Computed values

With DFT (r2SCAN), we obtain for the recoil ejection of Zn from the surface of OH-bearing amorphous InGaZnO4 in reconstructed form, with HF added at 3.4 per nm² (0 K, 1.16 nm² cell, Zn kicked outward along the normal, 3 Zn-O and 1 Zn-F bonds to the surface, 1.29 Å below the topmost atom) (remark: a learned potential made the glass) a ⟨d(Zn-O)⟩ to the surface before the kick of 1.95 Å, a d(Zn–F) for the bond to the surface before the kick of 1.94 Å, a Bader charge on the kicked Zn atom before the kick of 1.34 e, an average Bader charge on the bonded F neighbours prior to recoil of -0.77 e and an average Bader charge on the bonded O neighbours prior to recoil of -1.30 e.